First-principles data

## amorphous InGaZnO4, Ga atom (neighbours O at 1.86, 1.90, 1.92, 1.97 and 2.19 Å; nearest metal Ga at 2.75 Å; 4.51 Å from the defect) at an O vacancy holding one H (charge 0; as H on metal; the missing O was bonded to 2 Ga and 1 Zn; nearest metals Ga at 1.7 Å, Ga at 1.8 Å, Zn at 2.0 Å, Zn at 3.8 Å and In at 3.8 Å)
DFT-r2SCAN results
remark: a learned potential made the glass; it may ionize in a larger cell; this form is never the stable one in HSE06
integrated s spin density within the atom's PAW sphere: 0.002 electrons
α minus β p-electron population in the atom's PAW sphere: 0.001 electrons
atomic d spin population ρ_d within the PAW radius: 0.001 electrons